Simulation summary

Li substituting for Cu in amorphous Cu50Ta50, avg. over sites by DFT-r2SCAN (remark: a learned potential made the glass) -> Q_B(Li) 0.81 e, V_Bader(Li) 2.8 Å³, on-site magnetic moment of Li 0 Bohr magnetons, distance from Li to its nearest neighbor 2.34 angstrom
an extra Li atom in amorphous WSi2, relaxed from the largest voids, mean over sites by DFT-r2SCAN (remark: a learned potential made the glass) -> Bader partial charge of lithium at the transition state of the lowest-activation-energy hop 0.83 e, Bader volume of Li at the saddle point of the lowest-barrier hop 3.0 Å³, μ(Li) at the saddle point, lowest-barrier hop 0 Bohr magnetons, closest-atom distance from Li at the transition state of the lowest-barrier diffusion hop 2.34 angstrom
CSi in P6_3mc, #186, interstitial Li at the (3,1) single Shockley stacking fault on the (0001) plane, 4H polytype, Zhdanov notation read towards the Si face, charge state +1 by r2SCAN (VASP) -> net Bader charge of Li on the most stable site near the fault center 0.8 e, shortest Li–C distance at the lowest-energy site near the fault centre 1.889 angstrom
B2Hf in P6/mmm, #191, Li diffusion by exchange with a vacancy, Hf-site substitutional–vacancy pair, vacancy also on the Hf site by DFT-r2SCAN -> Bader charge of Li in the lowest-energy configuration 0.88 e, μ(Li) in the lowest-energy state 0 Bohr magnetons, ground-state relaxation volume -4.8 Å³, nearest lithium-boron separation in the lowest-energy state 2.48 angstrom, nearest lithium-hafnium separation in the lowest-energy state 3.11 angstrom
NiSi2 in Fm-3m, #225, Li(Ni) by DFT-r2SCAN -> net Bader charge of lithium 0.79 e, atomic magnetic moment of lithium 0 Bohr magnetons, relaxation volume 4.3 Å³, shortest Li-Si interatomic distance 2.35 angstrom